Calculated properties

## LaCl₃ surface with (101̄0) orientation, top La atom (originally bonded to 8 Cl) carrying 3 hfac (the surface has 3 Cl fewer), surface area of 1.96 nm² per cell
r²SCAN+rVV10 results
remark: a state may be metastable
Bader atomic charge of La: 2.26 e
total ligand charge by Bader partitioning: -2.36 e
outward displacement Δz of the lanthanum atom: 0.58 Å
smallest bond length linking the lanthanum atom to the surface: 2.91 Å
CN of La to the surface (remaining bonds, excluding ligands): 5